Calculated properties

AuSrBaAs (331) surface (space group F-43m, cubic), terminated by half a layer of Au, with Ba beneath, from the bulk band edges
functional: r2SCAN+rVV10
electron affinity: 2.42 eV

body-centered cubic niobium metal
functional: DFT-r2SCAN
formation energy: 0.00 eV per atom

Mg2Pt3O8 (space group C2/m), Pt vacancy, site 2a at 0 0 0, in equilibrium with the phases into which the crystal would decompose
functional: r2SCAN with HSE06 band edges
remark: further charges may be stable
formation energy with Fermi level at valence band top (charge -1): 4.44 eV
formation energy with Fermi level at valence band top (charge -2): 4.96 eV
formation energy with Fermi level at valence band top (charge -3): 7.30 eV
formation energy with Fermi level at valence band top (charge -4): 10.42 eV

NiMoWB2 (011) surface (space group Imm2, orthorhombic), Ni-terminated, with WB beneath
functional: DFT-r2SCAN
work function: 4.72 eV

zirconium molybdate (space group C2/m, monoclinic), niobium on the molybdenum site
functional: r2SCAN+rVV10 with HSE06 band edges
unpaired electrons (charge +3): 0.00
unpaired electrons (charge +2): 1
unpaired electrons (charge +1): 0.00
unpaired electrons (charge -1): 0.00

PtFeBr6 (space group C2/c, monoclinic)
functional: r2SCAN+U+rVV10
sizes of spin moments (with spin-orbit coupling, Fe): 3.63 μB

La3MoO7 (space group Cmcm), (110) surface, ending in half a plane of O over 3 O, from the bulk band edges
functional: r2SCAN+U
ionization potential: 4.69 eV

CuSbTe (space group C2/m)
functional: r2SCAN+rVV10
layer thickness between outermost nuclei: 3.56 Å
layer spacing in the crystal: 5.65 Å
shortest contact between layers: 3.89 Å

Sn3Ca9O2 (10-10) surface (space group P-3m1, trigonal), CaSn-terminated, with 2 Ca beneath, from the bulk band edges
functional: DFT-r2SCAN
ionization potential: 3.47 eV

chalcopyrite cadmium silicon phosphide, neutral phosphorus-site vacancy, P-rich
functional: DFT-r2SCAN
formation energy: 3.01 eV

β-Si3N4 (space group P63/m), Hf on Si's site next to Mg on Si's site
functional: DFT-HSE06
transition level above valence band (0/-1): 0.81 eV
transition level below conduction band (0/-1): 4.96 eV
transition level above valence band (-1/-2): 1.55 eV
transition level below conduction band (-1/-2): 4.22 eV

Zr3GeO8 (space group I-42m), Zr on Ge's site
functional: DFT-HSE06
transition level above valence band (+2/0): 0.75 eV
transition level below conduction band (+2/0): 4.97 eV

chalcopyrite AGSe (space group I-42d, tetragonal), gallium-on-silver antisite, in the growth that favours it most
functional: r2SCAN with HSE06 band edges
remark: further charges may be stable
formation energy with Fermi level at valence band top (charge +2): -0.56 eV
formation energy with Fermi level at valence band top (charge +1): 0.41 eV
formation energy with Fermi level at valence band top (charge 0): 1.50 eV

Mg3MoN4 (space group Pmn21), C on N's site, site 4b at 0.23 0.68 0.6
functional: r2SCAN with HSE06 band edges
transition level above valence band (+1/0): 0.98 eV
transition level below conduction band (+1/0): 3.28 eV
transition level above valence band (0/-1): 1.72 eV
transition level below conduction band (0/-1): 2.53 eV

Sb4P6Se18 (space group P21/c, monoclinic), oxygen on the selenium site, site 4e at 0.43 0.14 0.38, in the growth that favours it most
functional: r2SCAN+rVV10 with HSE06 band edges
remark: further charges may be stable
formation energy with Fermi level at valence band top (charge +1): 0.60 eV
formation energy with Fermi level at valence band top (charge 0): 0.64 eV
formation energy with Fermi level at valence band top (charge -2): 3.94 eV

Sc6TeO12 (space group R-3, rhombohedral), nitrogen on the oxygen site, site 18f at 0.03 0.19 0.88
functional: r2SCAN with HSE06 band edges
remark: further charges may be stable
transition level above valence band (+2/0): 1.82 eV
transition level below conduction band (+2/0): 3.58 eV
transition level above valence band (0/-1): 2.10 eV
transition level below conduction band (0/-1): 3.30 eV

C6H8MnO4 (11-1) surface (space group C2/c, monoclinic), H-terminated, with H and MnHO beneath, from the bulk band edges
functional: DFT-HSE06
ionization potential: 6.27 eV

MgCdZn2S4 (space group I-42m), (001) surface, ending in half a plane of Zn over 2 S, from the bulk band edges
functional: DFT-r2SCAN
ionization potential: 6.19 eV

ZrAlSbO6 (110) surface (space group P42nm, tetragonal), terminated by 2 O, with O beneath
functional: DFT-r2SCAN
outer atoms move out from slab middle (O): 0.01 Å

CuAsF5 (space group C2/c, monoclinic)
functional: r2SCAN+rVV10
layer spacing in the crystal: 3.86 Å
shortest contact between layers: 2.45 Å

silver indium tungstate (space group P2/c, monoclinic), silver-on-indium antisite, in the growth that favours it most
functional: r2SCAN with HSE06 band edges
remark: further charges may be stable
formation energy with Fermi level at valence band top (charge -1): 3.14 eV
formation energy with Fermi level at valence band top (charge -2): 4.39 eV

Cs3LiTi7O16 (space group P1), Cs vacancy, site 1a at 0 0 0
functional: DFT-HSE06
remark: further charges may be stable
transition level above valence band (+2/-1): 1.14 eV
transition level below conduction band (+2/-1): 3.42 eV

NiZr2P (001) surface (space group P21/m, monoclinic), Zr-terminated, with P beneath
functional: DFT-r2SCAN
outer atoms move out from slab middle (Zr): -0.37 Å

PdAgF6 (100) surface (space group P-1, triclinic), F-terminated, with 2 F beneath
functional: DFT-r2SCAN
calculated gap at face: 0.46 eV

W0.143Pt0.857Se2 (space group P-3m1, trigonal), random-alloy phase
functional: r2SCAN+rVV10
mean nearest neighbour distances (Pt–Se): 2.52 Å
mean nearest neighbour distances (W–Se): 2.57 Å

β-gallium(III) oxide, complex of chlorine on the oxygen site and sulfur on the oxygen site
functional: DFT-r2SCAN
remark: Cl_O–S_O(+5) may not be converged; S_O(+4) may not be converged; the host may rearrange around S_O(+4)
binding energy (positive if they attract) (Cl_O(+1) + S_O(+4) → Cl_O–S_O(+5)): -0.87 eV

AgCuHgGeS4 (space group I-4), (101) surface, ending in half a plane of Hg over S, from the bulk band edges
functional: DFT-r2SCAN
ionization potential: 5.27 eV

zinc-blende indium(III) phosphide, Cl(i) migration, q=-1
functional: DFT-HSE06
migration barrier (in all three dimensions): 0.91 eV

InSc3S6 (space group R3, rhombohedral), chromium on the scandium site, site 3a at 0 0 0.2
functional: r2SCAN with HSE06 band edges
emission width at 300 K (hole capture at charge -1): 0.34 eV

calcium pyrovanadate (space group C2/m, monoclinic), silicon on the vanadium site
functional: r2SCAN with HSE06 band edges
remark: further charges may be stable
transition level above valence band (0/-1): 1.61 eV
transition level below conduction band (0/-1): 3.17 eV

Hf2TeS6 (space group C2/m), Cl on S's site, site 4i at 0.49 0 0.74
functional: DFT-HSE06
transition level above valence band (+1/-1): 1.48 eV
transition level below conduction band (+1/-1): 0.28 eV

CaAuAl4Ge2 (space group R-3m), (0001) surface, ending in half a plane of Ca over Ge
functional: DFT-r2SCAN
outer atoms move out from slab middle (Ca): -0.41 Å